Simulation summary

Within r2SCAN+SOC, B2 IrSc (space group Pm-3m, #221) (after r2SCAN structural relaxation) is found to have a ballistic conductance per area (across the (001) plane) of 0.180 ×10¹⁵ S/m², a ballistic conductance per area (across the (110) plane) of 0.196 ×10¹⁵ S/m² and a ballistic conductance per area (across the (111) plane) of 0.199 ×10¹⁵ S/m².
Within HSE06, Hf3AlN (space group Cmcm) (r2SCAN structure, axes a < c < b) is found to have a ballistic conductance per area (across the (111) plane) of 0.668 ×10¹⁵ S/m².
HfRhSn (space group P-62c) (r2SCAN structure) was studied in HSE06, where its ballistic conductance per area (across the (0001) plane) equals 0.319 ×10¹⁵ S/m², its ballistic conductance per area (across the (10-10) plane) equals 0.114 ×10¹⁵ S/m², its ballistic conductance per area (across the (11-20) plane) equals 0.116 ×10¹⁵ S/m² and its ballistic conductance per area (across the (10-11) plane) equals 0.229 ×10¹⁵ S/m².
Within r2SCAN, Ca$_{2}$LiGe$_{3}$ (space group Pnnm, #58) (r²SCAN geometry, c < a < b setting) is found to have a ballistic conductance per area (across the (111) plane) of 0.268 ×10¹⁵ S/m².
LuNiGa2 (space group Cmcm) (r2SCAN structure, axes a < c < b) was studied in PBEsol, where its ballistic conductance per area (across the (111) plane) equals 0.511 ×10¹⁵ S/m².
Within r2SCAN, Mg3Au (space group P63/mmc) (r2SCAN structure) is found to have a ballistic conductance per area (across the (0001) plane) of 0.413 ×10¹⁵ S/m², a ballistic conductance per area (across the (10-10) plane) of 0.541 ×10¹⁵ S/m², a ballistic conductance per area (across the (11-20) plane) of 0.527 ×10¹⁵ S/m² and a ballistic conductance per area (across the (10-11) plane) of 0.534 ×10¹⁵ S/m².
Au$_{3}$Zr (space group Pmmn, #59) (crystal structure from r2SCAN, cell edges a, c, b in order of increasing length) was studied in HSE06, where its ballistic conductance per area (across the (001) plane) equals 0.386 ×10¹⁵ S/m², its ballistic conductance per area (across the (100) plane) equals 0.461 ×10¹⁵ S/m², its ballistic conductance per area (across the (010) plane) equals 0.690 ×10¹⁵ S/m², its ballistic conductance per area (across the (110) plane) equals 0.534 ×10¹⁵ S/m², its ballistic conductance per area (across the (101) plane) equals 0.457 ×10¹⁵ S/m² and its ballistic conductance per area (across the (011) plane) equals 0.546 ×10¹⁵ S/m².
Within r2SCAN+SOC, Al5Mo (space group R-3c) (remark: not checked against measurements) is found to have a ballistic conductance per area (across the (0001) plane) of 0.377 ×10¹⁵ S/m², a ballistic conductance per area (across the (10-10) plane) of 0.345 ×10¹⁵ S/m², a ballistic conductance per area (across the (11-20) plane) of 0.341 ×10¹⁵ S/m², a ballistic conductance per area (across the (10-11) plane) of 0.347 ×10¹⁵ S/m² and a ballistic conductance per area (mean over all planes) of 0.350 ×10¹⁵ S/m².
CaPdPb (space group Pnma) (r2SCAN structure, axes b < a < c) was studied in r2SCAN+SOC, where its ballistic conductance per area (across the (111) plane) equals 0.353 ×10¹⁵ S/m².
GaHf$_{2}$Sb$_{3}$ (space group P-4m2, #115) (after r2SCAN structural relaxation) was studied in LAK, where its ballistic conductance per area (across the (001) plane) equals 0.171 ×10¹⁵ S/m², its ballistic conductance per area (across the (100) plane) equals 0.459 ×10¹⁵ S/m², its ballistic conductance per area (across the (110) plane) equals 0.407 ×10¹⁵ S/m², its ballistic conductance per area (across the (101) plane) equals 0.424 ×10¹⁵ S/m² and its ballistic conductance per area (across the (111) plane) equals 0.394 ×10¹⁵ S/m².
Within PBEsol, TiIrSi (space group Pnma) (r2SCAN structure, axes b < a < c) is found to have a ballistic conductance per area (across the (111) plane) of 0.420 ×10¹⁵ S/m².
Within HSE06, Au$_{3}$Lu (space group Pmmn, #59) (crystal structure from r2SCAN, cell edges a, c, b in order of increasing length) is found to have a ballistic conductance per area (across the (111) plane) of 0.538 ×10¹⁵ S/m².
Within LAK, AlPtLa (space group Pnma, #62) (after r2SCAN structural relaxation, unit cell with b < a < c) is found to have a ballistic conductance per area (across the (111) plane) of 0.249 ×10¹⁵ S/m².
Within PBEsol, IrGe (space group Pnma, #62) (after r2SCAN structural relaxation, unit cell with b < a < c) is found to have a ballistic conductance per area (across the (001) plane) of 0.659 ×10¹⁵ S/m², a ballistic conductance per area (across the (100) plane) of 0.504 ×10¹⁵ S/m², a ballistic conductance per area (across the (010) plane) of 0.813 ×10¹⁵ S/m², a ballistic conductance per area (across the (110) plane) of 0.761 ×10¹⁵ S/m², a ballistic conductance per area (across the (101) plane) of 0.542 ×10¹⁵ S/m² and a ballistic conductance per area (across the (011) plane) of 0.810 ×10¹⁵ S/m².
L12 Sn$_{3}$La (after r2SCAN structural relaxation) was studied in PBEsol, where its ballistic conductance per area (across the (001) plane) equals 0.783 ×10¹⁵ S/m², its ballistic conductance per area (across the (110) plane) equals 0.766 ×10¹⁵ S/m² and its ballistic conductance per area (across the (111) plane) equals 0.763 ×10¹⁵ S/m².
AuZr$_{2}$ (space group I4/mmm, #139) (after r2SCAN structural relaxation) was studied in r2SCAN (remark: the lattice has imaginary phonons at 295 K in one or more functionals), where its ballistic conductance per area (across the (001) plane) equals 0.357 ×10¹⁵ S/m², its ballistic conductance per area (across the (100) plane) equals 0.388 ×10¹⁵ S/m², its ballistic conductance per area (across the (110) plane) equals 0.374 ×10¹⁵ S/m², its ballistic conductance per area (across the (101) plane) equals 0.384 ×10¹⁵ S/m² and its ballistic conductance per area (across the (111) plane) equals 0.375 ×10¹⁵ S/m².